Q: What does r²SCAN+rVV10 give for Ag2HgSeBr2 in Cmc21?
A: The mass density is 6.83 g/cc, the energy relative to the most stable decomposition products is 24 meV per atom and the cohesive energy Ec is 2.49 eV/atom.

Task: estimate the r²SCAN result for CuTiLi2 in P4/nmm.
Answer: Fermi velocity (RMS average) 3.37 10⁵ m/s and ωp,mid/ωp,min 1.4

Task: estimate the r²SCAN result for CuLiSb in F-43m.
Answer: logarithmic average phonon frequency ω_log in r2SCAN 15.1 meV and electron–phonon coupling constant times mean square phonon energy in r2SCAN 143 meV²

Task: estimate the r²SCAN+rVV10 result for ordered In2Te0.5Se2.5 in P1.
Answer: electron effective mass 0.16 m0

Task: estimate the r²SCAN+rVV10 result for CsBr2F in P4/mmm.
Answer: mass density 4.03 g/cc, energy relative to the most stable decomposition products -6 meV per atom and cohesive energy Ec 2.67 eV/atom

Task: estimate the r²SCAN result for W2NiB2 in Immm.
Answer: ΔHf -0.46 eV/atom

Task: estimate the r²SCAN result for PbNO3F in Imm2.
Answer: volume per atom 16.1 A^3/atom

Q: What does r²SCAN give for Cd4Au5K in P4/mmm?
A: The volume per atom is 21.0 A^3/atom.

Task: estimate the r²SCAN+rVV10 result for InSrGe in Pnma.
Answer: ΔHf -0.57 eV/atom

Task: estimate the r²SCAN+rVV10 result for LiSb2Te in P4/mmm.
Answer: width of the transparency window above the lowest plasmon 0.00 eV, hyperbolic bandwidth 0.00 eV, chroma √(a*² + b*²) 0.00, CIELAB lightness 98, colour coordinate a* 0.00 and CIELAB b* 0.00

Q: What does r²SCAN give for Sn3Li2 in P4/mmm?
A: The ΔHf is -0.24 eV/atom.

Task: estimate the RPBE against the same mixture result for RhCaK2Si in P4/nmm (compare: mixture).
Answer: RPBE energy relative to the mixture of competing phases 58 meV per atom

Q: What does GGA-PBEsol give for Th4SbTe3 in Pm-3m (wavelength: 800, thickness: 10)?
A: The smallest principal value of ħω_p is 4.90 eV, the ωp,mid/ωp,max (principal values) is 1, the spectral reflectance at 800 nm is 69 %, the −Re(ε)/Im(ε) at a wavelength of 800 nm is 1.24, the CIELAB lightness is 61 and the colour coordinate a* is 7.

Q: What does rev-vdW-DF2 give for CdLa2H2 in I4/mmm?
A: The magnetic moment is 0.00 μB/atom.

Q: What does r²SCAN give for magnesium metaphosphate (MgP2O6) in C2?
A: The ΔHf is -2.55 eV/atom.

Task: estimate the r²SCAN result for ZnCu3Sr3 in R3m.
Answer: volume per atom 28.0 A^3/atom

Task: estimate the r²SCAN result for Ta2BaKO6 in Fm-3m.
Answer: ΔHf -3.07 eV/atom

Task: estimate the isotropic Eliashberg theory in PBEsol result for Cu2Sr in P6/mmm.
Answer: superconducting transition temperature from isotropic Eliashberg theory 0.0 K

Task: estimate the r²SCAN+rVV10 result for PNO4 in P2_1/c.
Answer: ΔHf -1.29 eV/atom

Task: estimate the r²SCAN+D4 result for ThGeTe in I4/mmm.
Answer: ΔHf -1.15 eV/atom

Task: estimate the r²SCAN+rVV10 result for Mg2CaSb2 in P-3m1.
Answer: highest hole effective mass in any crystal direction 0.75 m0, VB1–VB2 splitting at the VBM 0.16 eV, closest approach in energy of the next band to the lowest conduction band in the vicinity of the CBM 1.10 eV, minimum VB1–VB2 splitting over states near the VBM 0.09 eV, average effective mass of the heavier carrier 0.33 m0 and electron vs. hole anisotropy contrast 26.6

Q: What does r²SCAN, for the best-conducting or the mean polarisation give for SrAlSi in P-6m2 (remark: above a zero of ε1 at 0.90 eV that is too damped to count)?
A: The lowest plasmon energy (best-conducting or mean polarization) is 12.64 eV.

Q: What does r²SCAN+rVV10 give for SrHI in P4/nmm?
A: The mass density is 4.61 g/cc, the energy relative to the most stable decomposition products is -45 meV per atom and the cohesive energy Ec is 3.30 eV/atom.
In experiments on it, the density is 4.43 g/cm³ (PbClF type, 298 K).

Q: What does r²SCAN give for barium aluminosilicate (BaAl2Si2O8) in P2_1/c?
A: The mass density is 3.33 g/cc, the energy relative to the most stable decomposition products is -51 meV per atom and the cohesive energy Ec is 6.45 eV/atom.
When it is measured, the density is 3.34 g/cm³ (paracelsian, X-ray density).